At the r2SCAN+rVV10 level, a shorted capacitor of wurtzite Al0.67Sc0.33N (0001) between Rh-ended RhAl(001) electrodes (8 cation planes thick, ordered alloy with zigzag chains of the rarer cation, CsCl-type RhAl strained to fit the film, abrupt single-domain model, polarized from bottom to top, with one N moved from the film's outermost layer into the electrode at the top interface, one per 83 Å², neutral cell) (remark: not checked against measurements; the electrode is strained by up to 5.3%) shows a distance from the emptied site to the nearest Sc (after relaxation) of 2.29 Å, a distance from the emptied site to the nearest Rh (after relaxation) of 1.64 Å, a distance from the emptied site to the nearest Al (after relaxation) of 1.96 Å, a distance from the moved N to the nearest Rh (after relaxation) of 2.09 Å and a distance from the moved N to the nearest Al (after relaxation) of 1.96 Å.

According to r2SCAN+rVV10, a parallel-plate capacitor of wurtzite-type Al<sub>0.67</sub>Sc<sub>0.33</sub>N(0001) with both Mo(110) plates grounded (8 cation planes thick, ordered alloy with zigzag chains of the rarer cation, bcc Mo strained to fit the film, abrupt single-domain model, polarized from bottom to top, with one N vacancy in the layer of cation plane 7 from the bottom, one per 83 Å², neutral cell) (remark: not checked against measurements) has a distance from the emptied site to the nearest Sc (after relaxation) of 1.96 Å and a distance from the emptied site to the nearest Al (after relaxation) of 1.98 Å.